Computed values

crystal  theory  remark  result
surface decomposition of CH3CHCHC(CH3)O* to CH3CCHC(CH3)O* + H* on the Al termination of θ-CuAl2(001)  rev-vdW-DF2  this method missed its lab check  activation barrier from the adsorbed reactant 1.14 eV; energy of the transition state relative to the gas-phase reactant -1.23 eV
the reaction CH2CH(CH)O* → CH2CHO* + CH* on Ir(111)  optB88-vdW//rev-vdW-DF2  the same calculation in rev-vdW-DF2 missed its lab check  activation barrier from the adsorbed reactant 0.45 eV